Simulation summary

Task: estimate the optB86b-vdW result for orthorhombic Cr2MoIr6Zn3 (space group #65) (remark: doubtful: it includes the strain energy of another functional's geometry).
Answer: E_f -0.24 eV atom⁻¹

Task: estimate the WC result for tetragonal TaIrCu2 (space group #139).
Answer: density of states within about 0.2 eV of the Fermi energy 0.505 states/eV per atom and average electron speed at the Fermi level 4.558 10⁵ m/s

Task: estimate the PBEsol+DMFT result for TaNiSi (space group P-62m).
Answer: largest long-lived d-shell local moment in the paramagnetic state 0.051 μB, largest instantaneous d-shell moment m_inst 1.017 μB and mass enhancement m*/m 1.096

Q: What does PET-MAD-S 1.6 (machine-learned potential) give for orthorhombic RaAu2Cl6 (space group #71)?
A: The minimum optical phonon frequency ω_min at the Γ point (imaginary modes negative) is 10.38 cm-1.

Task: estimate the GFN1-xTB (tight binding) result for orthorhombic ordered Sn0.375Si0.125Ge0.5 (space group #38) (under biaxial strain of -0.5% in the (100) plane).
Answer: E_strain 0.381 meV per atom and average in-plane normal stress (+ tensile, − compressive) -0.406 GPa

Q: What does MACE-MPA-0 (machine-learned potential) give for hexagonal KYO2 (space group #194)?
A: The atomic volume is 16.6 Å3/atom.

Task: estimate the DFT-PBEsol result for tetragonal HfMnGa (space group #107).
Answer: atomic volume 15.0 Å3/atom

Q: What does DFT-PBEsol give for tetragonal Rh2AlB2 (space group #139)?
A: The minimum optical phonon frequency ω_min at the Γ point (imaginary modes negative) is 174.8 cm-1, the 300 K lattice-scattering resistivity in the basal plane is 27.56 uOhm cm, the phonon-limited resistivity along the c axis at 300 K is 87.68 uOhm cm, the electron-phonon coupling strength λ is 0.848 and the electronic mean free path ℓ at 300 K is 5.756 nm.

Q: What does DFT-r2SCAN give for IrRhPt10 (space group I4/mmm) (at 4.5 GPa)?
A: The length of lattice vector a is 3.897 Å, the unit-cell edge length c is 23.45 Å, the density is 20.95 g/cc, the avg. NN distance rNN is 2.732 Å, the minimum distance from Rh to its nearest neighbors is 2.708 Å and the distance from Rh to its farthest first-shell neighbor is 2.755 Å.

Q: What does DFT-PBEsol give for V2Ni (space group P-3m1)?
A: The minimum optical phonon frequency ω_min at the Γ point (imaginary modes negative) is 128.8 cm-1.

Q: What does DFT-PBEsol give for trigonal MgZn5S3Se3 (space group #156) (ε_biax = +2.4% in the (0001) plane, all other strains zero)?
A: The static relative permittivity is 9.8.

Task: estimate the TM result for tetragonal FePt2Ni (space group #123).
Answer: magnetic moment per atom 1.21 μB per atom

Q: What does PET-MAD-S 1.6 (machine-learned potential) give for CaPtN (space group P42/mmc)?
A: The E_f is -0.79 eV atom⁻¹.

Q: What does DFT-PBEsol give for rhombohedral Pt3S2 (space group #155) (remark: without LO-TO splitting)?
A: The highest-frequency Γ mode without LO–TO splitting is 302 cm-1.

Q: What does EAM (force field) give for PtPd6Ag (space group Fm-3m)?
A: The G_Hill is 51.75 GPa, the E_VRH is 142.0 GPa, the single-crystal elastic constant C11 is 227.0 GPa, the single-crystal elastic constant C12 is 164.8 GPa, the single-crystal elastic constant C44 is 72.81 GPa and the Poisson's ratio (Hill) is 0.372.

Q: What does Stillinger-Weber (force field) give for monoclinic Cd3Hg3Se2Te4 (space group #8) (uniaxially strained by +2.4% along [010])?
A: The minimum optical phonon frequency ω_min at the Γ point (imaginary modes negative) is 40.95 cm-1.

Q: What does MACE-MPA-0 (machine-learned potential) give for rhombohedral CsMg2Cd2P3 (space group #166)?
A: The single-crystal elastic constant C44 is 18.13 GPa, the Poisson's ratio (Hill) is 0.268, the speed of sound (longitudinal, polycrystalline) is 4.000 km s⁻¹, the transverse sound velocity vt of the polycrystalline aggregate is 2.252 km s⁻¹ and the Debye temperature from elastic constants is 252.1 K.

Task: estimate the DFT-PBEsol result for tetragonal W2Nb2Ge3Si5 (space group #99).
Answer: single-crystal elastic constant C33 430.5 GPa, single-crystal elastic constant C44 190.0 GPa, Poisson's ratio (Hill) 0.191, speed of sound (longitudinal, polycrystalline) 6.721 km s⁻¹, transverse sound velocity vt of the polycrystalline aggregate 4.155 km s⁻¹ and Debye temperature from elastic constants 560.1 K

Task: estimate the MACE-MPA-0 (machine-learned potential) result for In4Au4BiSb3 (space group P-43m) (remark: without LO-TO splitting).
Answer: highest-frequency Γ mode without LO–TO splitting 121 cm-1

Q: What does PBE0 give for orthorhombic Rb2Li2CaZnSe4 (space group #21)?
A: The calculated bandgap is 3.71 eV.

Q: What does PBEsol+D3(BJ) give for orthorhombic Ba2MgAs2 (space group #36) (remark: doubtful: it includes the strain energy of another functional's geometry)?
A: The E_f is -1.05 eV atom⁻¹.

Task: estimate the HSE12 result for rhombohedral Al4GaPAs4 (space group #160).
Answer: CBM effective mass 0.32 m₀

Task: estimate the DFT-r2SCAN result for tetragonal TiPd2 (space group #139) (uniaxially strained by +2% along [100]).
Answer: atomic volume 15.2 Å3/atom

Task: estimate the MACE-MPA-0 (machine-learned potential) result for tetragonal Ga2STe2 (space group #109).
Answer: E_f -0.39 eV atom⁻¹

Task: estimate the PBEsol+D3 result for trigonal Mg2In2Se3Te2 (space group #164) (remark: doubtful).
Answer: CBM effective mass 0.10 m₀

Q: What does HSE06+D3 give for Bi2OS2 (space group P4/nmm) (-3% biaxial strain in the (110) plane)?
A: The perpendicular strain ε⊥ along the (110) normal is 1.080 %.

Q: What does PET-OMAD-S (machine-learned potential) give for tetragonal ZrAg2In (space group #99)?
A: The E_f is -0.13 eV atom⁻¹.

Task: estimate the PET-OMat-S (machine-learned potential) result for tetragonal Rb2MnCl4Br2 (space group #139) (remark: without LO-TO splitting).
Answer: highest-frequency Γ mode without LO–TO splitting 327 cm-1

Q: What does DFT-PBEsol give for orthorhombic strontium carbonate (space group #44)?
A: The Debye temperature from elastic constants is 300.0 K.

Task: estimate the DFT-r2SCAN result for Ga4B2As3Sb3 (space group P3m1).
Answer: length of lattice vector a 3.995 Å, unit-cell edge length c 19.70 Å, density 5.431 g/cc, avg. NN distance rNN 2.365 Å, minimum distance from As to its nearest neighbors 2.065 Å and distance from As to its farthest first-shell neighbor 2.433 Å

Q: What does DFT-HSE06 give for monoclinic Ga2S2Se (space group #9) (under biaxial strain of -1% in the (001) plane)?
A: The atomic volume is 23.3 Å3/atom.

Task: estimate the DFT-HSE06 result for trigonal YMn2O6 (space group #162).
Answer: magnetic moment per atom 0.56 μB per atom